Ni2GaBi (space group Pmn21), (100) surface, 6.1 Å film by DFT-PBE -> mean nearest-neighbor separation 2.469 Å, vertical distance between the film's topmost and bottommost nuclei 4.632 Å, smallest interatomic separation 2.352 Å